Calculated properties

- low-density a-InGaZnO$_4$ (ρ = 4.75 g/cm³), O atom (neighbours Ga at 1.90 Å (which has 4 O), Zn at 2.00 Å (4 O), In at 2.21 Å (5 O), In at 2.51 Å (5 O); 2.5 Å from the defect) at interstitial H (charge -1; as H on metal; nearest metals Ga at 1.6 Å, Ga at 2.0 Å, Ga at 2.8 Å, Zn at 3.3 Å and In at 3.4 Å): r2SCAN meta-GGA (remark: such values missed their lab check; a learned potential made the glass; usually not the lowest form at this charge) C_Q(¹⁷O) 3.28 MHz, quadrupole asymmetry parameter η 0.70